At the DFT (r2SCAN) level, FeV2 (No. 139) shows a mass density of 6.81 g/cc, an energy relative to the most stable decomposition products of 2 meV per atom, an atomisation energy per atom of 4.76 eV per atom and a density of states at the Fermi level of 0.67 per eV per atom.

According to r2SCAN+rVV10, GaLaOSi (No. 160) has a mass density of 5.21 g/cc and an atomisation energy per atom of 5.39 eV per atom.

At the DFT (r2SCAN) level, Cu2IrZn (No. 11) (spin-paired calculation) shows a mass density of 12.70 g/cc, an atomisation energy per atom of 4.15 eV per atom and a density of states at the Fermi level of 0.312 per eV per atom.

According to r2SCAN+rVV10, Ir2SeSnTe2 (No. 4) has a mass density of 10.95 g/cc, an energy relative to the most stable decomposition products of -27 meV per atom and an atomisation energy per atom of 4.78 eV per atom.

At the DFT (r2SCAN) level, Ru3Ir2ZnSi4 (P212121) shows a mass density of 10.80 g/cc, an energy relative to the most stable decomposition products of 45 meV per atom, an atomisation energy per atom of 5.88 eV per atom and a density of states at the Fermi level of 0.20 per eV per atom.

According to DFT (r2SCAN), BaCuLaSi2Zn (No. 156) has a mass density of 5.32 g/cc, an energy relative to the most stable decomposition products of 16 meV per atom, an atomisation energy per atom of 4.00 eV per atom and a density of states at the Fermi level of 0.31 per eV per atom.

At the DFT (PBEsol) level, Ge3NTi2 (No. 194) shows a mass density of 6.19 g/cc, an energy relative to the most stable decomposition products of 118 meV per atom and a density of states at the Fermi level of 0.55 per eV per atom.

According to r2SCAN+rVV10, KTi4O3N2 (P-6m2) has a mass density of 4.83 g/cc, an energy relative to the most stable decomposition products of 34 meV per atom, an atomisation energy per atom of 6.32 eV per atom and a density of states at the Fermi level of 0.33 per eV per atom.

According to hybrid DFT (HSE06), Ge8O47TeTi16 (No. 1) (spin-paired calculation) has a mass density of 2.59 g/cc.

At the r2SCAN+D4 level, Sb4SiTe7 (No. 164) shows a mass density of 6.19 g/cc and an energy relative to the most stable decomposition products of 66 meV per atom.

According to DFT (r2SCAN), Sc2NiAl4Ge2 (I4/mmm) has a mass density of 4.40 g/cc, an energy relative to the most stable decomposition products of -2 meV per atom, an atomisation energy per atom of 4.49 eV per atom and a density of states at the Fermi level of 0.31 per eV per atom.

According to r2SCAN+rVV10, Sr5Ir4As4Cl2F4 (I4/mmm) has a mass density of 7.68 g/cc, an atomisation energy per atom of 5.30 eV per atom and a density of states at the Fermi level of 0.221 per eV per atom.

According to r2SCAN+U, rubidium ferrate(VI) (No. 62) has a mass density of 3.78 g/cc and an energy relative to the most stable decomposition products of 60 meV per atom.

At the r2SCAN+rVV10 level, Be2IrLi (No. 225) shows a mass density of 8.86 g/cc, an energy relative to the most stable decomposition products of 78 meV per atom, an atomisation energy per atom of 4.61 eV per atom and a density of states at the Fermi level of 0.23 per eV per atom.

At the DFT (r2SCAN) level, A15 Nb3Pt shows a mass density of 11.38 g/cc, an energy relative to the most stable decomposition products of -15 meV per atom, an atomisation energy per atom of 6.70 eV per atom and a density of states at the Fermi level of 1.36 per eV per atom. In the lab, Nb3Pt (Pm-3n) shows a density of 11.5 g/cm³.

According to DFT (r2SCAN), NaCl-type calcium monotelluride has a mass density of 4.29 g/cc, an energy relative to the most stable decomposition products of -1006 meV per atom and an atomisation energy per atom of 4.10 eV per atom. As measured, it has a density of 4.33 g/cm³ (B1) and a cohesive energy of 662 kJ/mol, or 3.43 eV per atom (heats of formation).

According to DFT (r2SCAN), AlGaSe3 (No. 8) has a mass density of 4.37 g/cc, an energy relative to the most stable decomposition products of 8 meV per atom and an atomisation energy per atom of 3.65 eV per atom.

According to DFT (PBEsol), HfNbN2 (P-3m1) has a mass density of 11.15 g/cc, an energy relative to the most stable decomposition products of 177 meV per atom and a density of states at the Fermi level of 0.35 per eV per atom.

At the r2SCANh level, MgAl2Si34C36 (Cm) shows a mass density of 3.20 g/cc and an energy relative to the most stable decomposition products of 75 meV per atom.

At the DFT (r2SCAN) level, BaCa8Cu6Hf16SeTe12Y4 (No. 123) shows a mass density of 7.61 g/cc, an energy relative to the most stable decomposition products of 47 meV per atom, an atomisation energy per atom of 4.98 eV per atom and a density of states at the Fermi level of 0.36 per eV per atom.

According to r2SCAN+rVV10, As3Sn (No. 166) has a mass density of 5.99 g/cc, an energy relative to the most stable decomposition products of -12 meV per atom, an atomisation energy per atom of 3.22 eV per atom and a density of states at the Fermi level of 0.23 per eV per atom.

At the DFT (r2SCAN) level, BaLaPt4Y2 (No. 59) shows a mass density of 10.35 g/cc, an energy relative to the most stable decomposition products of 34 meV per atom, an atomisation energy per atom of 5.80 eV per atom and a density of states at the Fermi level of 0.57 per eV per atom.

According to r2SCAN+rVV10, lead diiodide (No. 66) has a mass density of 5.90 g/cc, an energy relative to the most stable decomposition products of 30 meV per atom and an atomisation energy per atom of 2.71 eV per atom. In experiments on PbI2 (P-3m1), the density is 6.12 g/cm³ and the cohesive energy is 1.97 eV per atom.

According to DFT (r2SCAN), In30O32TcTl (No. 99) has a mass density of 6.03 g/cc, an energy relative to the most stable decomposition products of 56 meV per atom and an atomisation energy per atom of 4.17 eV per atom.